Computed values

gas-phase dissociation Se(OH)(OiPr)⁺ → Se(OiPr) + OH⁺
functional: ωB97M-V//ωB97X-D3(BJ)
remark: not checked against measurements; the ion is at best metastable
dissociation energy D_0: 7.59 eV

gas-phase dissociation of the weakly bound complex CHF2CHF⁻ into C2HF3 and H⁻, parent molecule: 1,2,2-trifluoroethyl radical
functional: ωB97M-V//ωB97X-D3(BJ)
remark: not checked against measurements
dissociation energy D_0: 2.92 eV